DFT results

* V2Nb2CN in P3m1: DFT (r2SCAN) volume 12.3 Å³ per atom
* LaFe3O4 in Pm-3n: DFT (r2SCAN) net moment 1.38 μB per atom
* C5H7N11O6 in P-1, at 2 GPa: HSE06+D3(BJ) (remark: doubtful: the cell isn't fully relaxed) calculated band gap 3.06 eV
* Ba2Bi2O7 in C2/m: DFT (PBEsol) volume 21.4 Å³ per atom
* Ge3Sn2C3 in P-6m2: r2SCAN+rVV10 volume 21.2 Å³ per atom
* Co5Fe3 in Pmmm: PBEsol+DMFT largest lasting moment of a d shell in the paramagnet 2.262 μB, largest instantaneous moment of a d shell 2.588 μB
* Fe7Pd9 in I4/mmm, +1% biaxial strain in the (110) plane: DFT (r2SCAN) (remark: not the ground state) net moment 0.28 μB per atom
* Co3Pd2Si5 in C2/m: DFT (PBEsol) volume 12.5 Å³ per atom
* Ga2CrTeO8 in Cmmm, +2.4% biaxial strain in the (001) plane, other dimensions held: TM net moment 0.17 μB per atom
* B19 MoRh, -1% biaxial strain in the (100) plane: SCAN density of states within about 0.2 eV of the Fermi level 0.720 states/eV per atom, mean Fermi velocity 5.535 10⁵ m/s
* Ta3W13 in Amm2, -1% uniaxial strain along [010]: EAM (force field) energy relative to the unstrained cell 1.839 meV/atom, uniaxial stress, positive in tension -3.637 GPa
* SnSi3C2Ge2 in Cm, at 3 GPa: WC volume 15.8 Å³ per atom
* Ta4Mo3 in C2/m, +0.5% biaxial strain in the (001) plane: MACE-MPA-0 (machine-learned potential) volume 17.1 Å³ per atom
* CdMoF6 in R-3, +0.8% biaxial strain in the (0001) plane: r2SCAN+rVV10 net moment 0.25 μB per atom
* Lu5Se4S in I4/mmm: r2SCAN+D4+SOC density of states within about 0.2 eV of the Fermi level 0.353 states/eV per atom
* Ga4Al2AsSb5 in C2, -0.5% biaxial strain in the (001) plane: rSCAN calculated band gap 0.85 eV
* Cd3ZnSTe3 in R3m: DFT (PBEsol) (remark: without LO-TO splitting) top optical phonon 269 cm⁻¹
* In2Ga5Bi7 in R3m: MACE-MPA-0 (machine-learned potential) energy of formation 0.02 eV per atom
* Y5Se4S in I4/mmm, on the lattice of La5Se4S: DFT (PBEsol) density of states within about 0.2 eV of the Fermi level 0.603 states/eV per atom
* rocksalt rubidium hydride in Fm-3m: WC shear modulus (Hill average) 7.86 GPa, elastic constant C12 3.24 GPa, elastic constant C44 6.32 GPa, Poisson's ratio (Hill average) 0.200
* Fe2Rh4InGa in P4/mmm: DFT (LDA) density of states within about 0.2 eV of the Fermi level 0.796 states/eV per atom, spin polarisation near the Fermi level -70.29 %, largest spin moment on one atom 3.086 μB
* potassium pentafluoromanganate(III) in P4/mmm: PBEsol+DMFT (remark: not the ground state) largest lasting moment of a d shell in the paramagnet 3.911 μB, largest instantaneous moment of a d shell 3.962 μB
* VRe in Imma: PET-OMat-S (machine-learned potential) energy of formation -0.32 eV per atom
* TaCoAg in Cmcm, +1.6% uniaxial strain along [010]: EAM (force field) volume 15.5 Å³ per atom
* LaPd6As in P4/mmm: DFT (r2SCAN) elastic constant C33 161.9 GPa, elastic constant C44 43.08 GPa, Poisson's ratio (Hill average) 0.413, longitudinal speed of sound in a polycrystal 3.998 km/s, transverse speed of sound in a polycrystal 1.536 km/s, elastic Debye temperature 202.0 K
* YReCo4 in F-43m: DFT (r2SCAN) density 10.28 g/cm³, mean distance to the nearest neighbour 2.573 Å, lattice constant a 6.912 Å, mean distance from the Co site to its 6 nearest neighbours 2.444 Å
* Zn2SnSiO6 in R3: DFT (r2SCAN) elastic constant C13 141.3 GPa, elastic constant C33 329.2 GPa, elastic constant C44 103.6 GPa, Poisson's ratio (Hill average) 0.293, longitudinal speed of sound in a polycrystal 7.726 km/s, transverse speed of sound in a polycrystal 4.179 km/s
* C10H10O4S2 in P-1, at 8 GPa: HSE06+D3 calculated smallest direct gap 3.828 eV, hole mass (harmonic mean over directions) 0.987 m_e
* Ba2HfO4 in I4/mmm, +1% biaxial strain in the (110) plane, other dimensions held: HSE06@PBE calculated smallest direct gap 5.182 eV
* LiCa2AgCl6 in R3, at 2 GPa: DFT (PBEsol) onset of strong absorption (10 per μm) 4.973 eV, reflectance at 589 nm 10.43 %, refractive index at 589 nm 1.954, extinction coefficient at 589 nm 0.000, refractive index at 193 nm 2.518, extinction coefficient at 193 nm 0.743
* PbSnMgTe3 in C2/m, C2 order with 57% unlike pairs: DFT (r2SCAN) (remark: doubtful: a label or description may not fit the structure that was computed) median energy of the optical transitions 2.543 eV, energy relative to the Imm2 order -6.199 meV/atom
* Ta7Pd6 in R-3m: DFT (r2SCAN) elastic constant C33 386.5 GPa, elastic constant C44 75.39 GPa, Poisson's ratio (Hill average) 0.309, longitudinal speed of sound in a polycrystal 4.950 km/s, transverse speed of sound in a polycrystal 2.600 km/s, elastic Debye temperature 340.2 K